Mg2ScPd (#216); DFT (r2SCAN); a 6.700 Å; ρ 4.416 g/cm³; avg. NN distance rNN 2.901 Å
AlB2-type ScB2, (0001) in-plane biaxial strain of +1.6%; DFT (PBEsol); a 3.178 Å; c-axis lattice parameter 3.468 Å; ρ 3.644 g/cm³; avg. NN distance rNN 2.065 Å; shortest Sc–X distance (X in the first shell) 2.525 Å; longest Sc bond length in the first coordination shell 2.525 Å [experimental value: unstrained ScB2 (hexagonal, P6/mmm): a = 3.146, c = 3.518 Å, density 3.67 g/cm³ (theoretical density)]